MoS2 monolayer with S partially exchanged for O (2.9 × 10¹⁴ cm⁻²), recoil ejection of Mo from the surface, Mo kicked along the outward surface normal, bonded by 4 Mo-S and 2 Mo-O bonds, 1.66 Å beneath the topmost atom, 1.40 nm² supercell, T = 0 K by RPBE on r²SCAN geometries (remark: not checked against measurements) => E_removal (neutral Mo to infinite separation, unrelaxed) 13.14 eV
aqueous reaction with reactants H2O2 and SiCl(OH)2(NHSiH3) and products SiH3(NH2) and SiCl(OH)2(OOH), 1 mol dm⁻³ in pure water, undissociated forms, no explicit solvent by r²SCAN-D4/SMD//B3LYP-D4 (remark: checked against only a few measurements) => ΔG at 25 °C -10.8 kJ/mol